Formula	Space group	experiment	Method	Result
A15 Cr3Ir	-	-	DFT (PBE)	crystal density 11.36 g cm⁻³; energy relative to the most stable decomposition products 41 meV atom⁻¹; atomisation energy per atom 5.00 eV per atom; DOS at EF 1.24 per eV per atom
yttrium nickel iron oxide (Y2NiFeO6)	No. 14	-	DFT (r2SCAN)	average volume per atom 10.9 Å3/atom
BaAuTeF	No. 138	-	r2SCAN+rVV10	ΔEf -2.13 eV per atom
tantalum manganese iron boride (Ta2MnFe5B2)	No. 127	-	DFT (PBE)	ΔEf -0.38 eV per atom
titanium iron boride (TiFeB4)	No. 191	-	DFT (r2SCAN)	magnetization M 0.33 μB/atom
rubidium yttrium sulfide (RbYS2)	No. 194	-	r2SCAN+rVV10	ΔEf -2.18 eV per atom
lanthanum silver oxide (La4Ag4O9)	No. 8	-	DFT (r2SCAN)	calculated minimum direct band gap 0.77 eV
AgInGeSe4	No. 82	AgInGeSe4 (tetragonal): band gap = 1.58 eV	hybrid DFT (HSE06)	calculated E_gap 1.88 eV
nickel cobalt oxide (Ni2Co2O5)	No. 8	-	r2SCAN+U	average volume per atom 10.0 Å3/atom
hafnium iridium antimonide (HfIrSb)	No. 62	-	hybrid DFT (HSE06)	calculated E_gap 0.00 eV
Nd3Ni2B2N3	No. 139	-	DFT (PBE)	crystal density 7.55 g cm⁻³; energy relative to the most stable decomposition products -5 meV atom⁻¹; DOS at EF 0.41 per eV per atom
cesium manganese copper arsenide (CsMnCu3As2)	No. 11	-	r2SCAN+rVV10	highest magnetic moment on any atom 3.84 μB; magnetization 0.00 T; magnitude of the spin polarization at the Fermi level 0.0 %; energy by which FM order is favored over the best competing order -111 meV per magnetic atom
Cu2Si2S5	No. 5	-	HSEsol	average volume per atom 18.4 Å3/atom
RbAg2PO4	No. 121	-	hybrid DFT (HSE06)	calculated minimum direct band gap 3.63 eV; crystal density 5.36 g cm⁻³; energy relative to the most stable decomposition products -18 meV atom⁻¹
nickel copper zinc antimonide (NiCuZn3Sb3)	No. 156	-	DFT (r2SCAN)	average volume per atom 20.1 Å3/atom
copper gallium germanide (Cu6GaGe)	No. 25	-	DFT (r2SCAN)	ΔEf -0.04 eV per atom
LiSmSn2 intermetallic	No. 63	-	DFT (r2SCAN)	average volume per atom 23.9 Å3/atom
K2GdReH6	Fm-3m	-	DFT (r2SCAN)	calculated minimum direct band gap 0.60 eV
Ge2SeS	P63mc	-	DD-RSH-CAM with spin-orbit coupling	calculated smallest vertical gap relative to the band gap Eg, both from DD-RSH-CAM 0.44 eV
SrZn(CO3)2	No. 122	-	DFT (r2SCAN)	crystal density 3.67 g cm⁻³; energy relative to the most stable decomposition products 39 meV atom⁻¹; atomisation energy per atom 5.53 eV per atom
URu2Rh intermetallic	No. 123	-	DFT (r2SCAN)	ΔEf -0.47 eV per atom
lutetium hafnium tantalum oxide (LuHf2TaO8)	No. 1	-	DFT (r2SCAN)	crystal density 10.06 g cm⁻³; energy relative to the most stable decomposition products 37 meV atom⁻¹; atomisation energy per atom 7.60 eV per atom
Rb3VTe4	I-43m	-	DFT (r2SCAN)	ΔEf -0.90 eV per atom
thallium tantalum chloride (TlTaCl6)	No. 148	-	DFT (PBE)	crystal density 3.72 g cm⁻³; energy relative to the most stable decomposition products 12 meV atom⁻¹; atomisation energy per atom 3.69 eV per atom